Computed values

[rev-vdW-DF2] Ru(cyclo[C(CH2CH3)CCHCHCH])(EtCp) adsorbed on Ru(10-15): total net Bader charge summed over the adsorbate atoms = -0.73 e, adsorption-induced work function shift Δφ for a surface area of 1.69 nm² per adsorbate = -0.89 eV, highest harmonic vibrational frequency of the adsorbate = 3108 1/cm
[rev-vdW-DF2] MoCp adsorbed on Si-terminated Mo3Si(110): total net Bader charge summed over the adsorbate atoms = 0.31 e, adsorption-induced work function shift Δφ for a surface area of 1.35 nm² per adsorbate = -0.50 eV, highest harmonic vibrational frequency of the adsorbate = 3158 1/cm
[rev-vdW-DF2] SiSiSi adsorbed on Rh(211) (remark: an adsorbate's atoms are at most weakly bonded to each other): total net Bader charge summed over the adsorbate atoms = 1.91 e, adsorption-induced work function shift Δφ for a surface area of 1.07 nm² per adsorbate = 0.04 eV, highest harmonic vibrational frequency of the adsorbate = 292 1/cm
[r2SCAN+rVV10] BuPO3H2 adsorbed on bare Cu(111), non-dissociative adsorption, θ = 0.67 nm⁻²: q_ads (Bader, net) = -0.05 e, ΔWF on adsorption = -0.71 eV
[rev-vdW-DF2] CH₃NHCH* on Mo(110): total net Bader charge summed over the adsorbate atoms = -0.65 e, adsorption-induced work function shift Δφ for a surface area of 1.12 nm² per adsorbate = -0.76 eV, highest harmonic vibrational frequency of the adsorbate = 3370 1/cm
[rev-vdW-DF2] SiHCl₂ adsorbate on the Si termination of TiSi₂(111) (C54 structure) with an existing chlorine adlayer of 10.3 atoms nm⁻², 1.36 nm² of surface per periodic cell (remark: the surface itself rearranges; the layer rearranges into a higher form than its reference, and a lower one may exist; an adsorbed state may be short-lived; the layer has a lower arrangement that the search missed; may include a further rebuilding of the surface): total net Bader charge summed over the adsorbate atoms = 0.00 e, adsorption-induced work function shift Δφ = 0.05 eV, highest harmonic vibrational frequency of the adsorbate = 2182 1/cm
[r2SCAN+rVV10] W(CO)₆ on β-Si₃N₄(0001) with surface coverages of 6.0 NH₂/nm² and 6.0 NH/nm², non-dissociative adsorption, θ = 0.67 nm⁻² (remark: at best metastable, as a reacted form is lower in r2SCAN+rVV10): q_ads (Bader, net) = -0.03 e, adsorption-induced vacuum level shift = 0.10 eV
[r2SCAN+rVV10] MoOCl₄ adsorbate on an a-Si₂N₂O slab (areal densities in nm⁻²: NH₂ = 1.7, OH = 3.4, NH = 3.4), non-dissociative adsorption, θ = 0.85 nm⁻² (remark: the gap nearly closes, so it's sensitive to the cell and method; one small patch, and a learned potential made the glass; the surface is metastable, as it has a lower form): q_ads (Bader, net) = -0.10 e, adsorption-induced vacuum level shift = 0.68 eV
[r2SCAN+rVV10] OH on (2×1) Si₀.₅Ge₀.₅(100) with the dimer dangling bonds saturated by chlorine, one Cl per dimer atom, non-dissociative adsorption, θ = 0.82 nm⁻² (remark: one random arrangement of the alloy; a bond of the surface opens): q_ads (Bader, net) = -0.85 e, adsorption-induced vacuum level shift = -0.17 eV, modulus of the adsorbate's Hirshfeld-projected spin magnetic moment = 0.00 μB
[r2SCAN+rVV10] AsH3 adsorbed on Si(100)-(2×1), with one OH and one H on each dimer, and every OH on the same side of the row, coverage 0.85 per nm², intact: q_ads (Bader, net) = 0.04 e, adsorption-induced vacuum level shift = -0.04 eV
[r2SCAN+rVV10] C₂H₄/Ta(110), clean surface, non-dissociative adsorption, θ = 0.81 nm⁻² (remark: at best metastable, as a reacted form is lower in r2SCAN+rVV10): q_ads (Bader, net) = -1.13 e, ΔWF on adsorption = -0.43 eV
[rev-vdW-DF2] Ir(211) slab carrying adsorbed Ir(cyclo[C(CH₂)CHCHCHCH]): total net Bader charge summed over the adsorbate atoms = -0.15 e, adsorption-induced work function shift Δφ for a surface area of 1.09 nm² per adsorbate = -0.98 eV, highest harmonic vibrational frequency of the adsorbate = 3107 1/cm
[r2SCAN+rVV10] SF6 adsorbed on fluorinated monoclinic HfO2(001), with 7.6 bridging F per nm², coverage 0.95 per nm², intact (remark: one of several forms of this termination; the surface is metastable, as it has a lower form): q_ads (Bader, net) = -0.01 e, adsorption-induced vacuum level shift = -0.40 eV
[rev-vdW-DF2] Al(CH₃)₃ on the Al-terminated (100) surface of RuAl precovered with 22.3 Ru/nm², 1.07 nm² of surface per periodic cell (remark: the program warned about an electronic state; an adsorbed state may be short-lived; it may split as it lands; the layer is metastable): total net Bader charge summed over the adsorbate atoms = 0.70 e, adsorption-induced work function shift Δφ = -0.84 eV, highest harmonic vibrational frequency of the adsorbate = 3021 1/cm
[r2SCAN+rVV10] RuCp2 adsorbed on TiN(111), with a full layer of O in the places of the next N, and H on one O in three, non-dissociative adsorption, θ = 1.08 nm⁻² (remark: an idealized termination): q_ads (Bader, net) = 0.04 e, ΔWF on adsorption = -0.08 eV
[r2SCAN+rVV10] HCl at the OH-terminated 4H-SiC(0001) surface, one OH per topmost Si, non-dissociative adsorption, θ = 1.02 nm⁻² (remark: an idealized termination): q_ads (Bader, net) = -0.03 e, adsorption-induced vacuum level shift = 0.52 eV
[rev-vdW-DF2] atomic Mo adsorbate on Si-terminated t-MoSi₂(112) with 7.3 preadsorbed Si/nm², 1.24 nm² of surface per periodic cell (remark: the search may have missed a lower arrangement of the layer): total net Bader charge summed over the adsorbate atoms = 0.13 e, adsorption-induced work function shift Δφ = 0.05 eV, highest harmonic vibrational frequency of the adsorbate = 219 1/cm
[rev-vdW-DF2] CN(ads) on IrAl(110) with Al/Ir termination: total net Bader charge summed over the adsorbate atoms = -0.83 e, adsorption-induced work function shift Δφ for a surface area of 1.02 nm² per adsorbate = 0.31 eV, highest harmonic vibrational frequency of the adsorbate = 1909 1/cm
[r2SCAN+rVV10] adsorbed Cl₂ on clean InP(110), non-dissociative adsorption, θ = 0.68 nm⁻² (remark: at best metastable, as a reacted form is lower in r2SCAN+rVV10): q_ads (Bader, net) = -0.38 e, adsorption-induced vacuum level shift = 0.40 eV
[r2SCAN+rVV10] Hf(NMe2)4 adsorbed on Ge(100)-(2×1), with one OH and one H on each dimer, and every OH on the same side of the row, non-dissociative adsorption, θ = 0.78 nm⁻² (remark: at best metastable, as a reacted form is lower in r2SCAN+rVV10): q_ads (Bader, net) = 0.04 e, adsorption-induced vacuum level shift = 0.18 eV
[rev-vdW-DF2] AlH(N(CH3)2) adsorbed on Al-terminated θ-CuAl2(001): total net Bader charge summed over the adsorbate atoms = 0.11 e, adsorption-induced work function shift Δφ for a surface area of 1.46 nm² per adsorbate = -0.05 eV, highest harmonic vibrational frequency of the adsorbate = 2992 1/cm
[r2SCAN+rVV10] atomic Cl on the bare (001) surface of monoclinic WO₃, adsorbate loading of 0.92 per nm²: q_ads (Bader, net) = -0.17 e, adsorption-induced vacuum level shift = 0.02 eV, modulus of the adsorbate's Hirshfeld-projected spin magnetic moment = 0.65 μB
[rev-vdW-DF2] SiH₂OH* on Si-terminated t-WSi₂(112) (remark: some starts fell apart, so it may be short-lived): total net Bader charge summed over the adsorbate atoms = -0.42 e, adsorption-induced work function shift Δφ for a surface area of 1.24 nm² per adsorbate = -0.45 eV, highest harmonic vibrational frequency of the adsorbate = 3593 1/cm
[r2SCAN+rVV10] O₂ on non-crystalline SiO₂ with 4.1 F per nm², non-dissociative adsorption, θ = 0.69 nm⁻² (remark: one small patch, and a learned potential made the glass; the surface is metastable, as it has a lower form): q_ads (Bader, net) = -0.01 e, adsorption-induced vacuum level shift = 0.00 eV, modulus of the adsorbate's Hirshfeld-projected spin magnetic moment = 1.97 μB